{"compound": "monoclinic SiSe2", "space_group": "P2_1/c", "system": "native Se interstitial (Se_i), defect formation energy minimized over growth conditions", "method": "r2SCAN+rVV10 with HSE06 band edges", "remark": "further charges may be stable", "formation energy ΔEf with the Fermi level at the center of the bandgap [eV]": 0.88}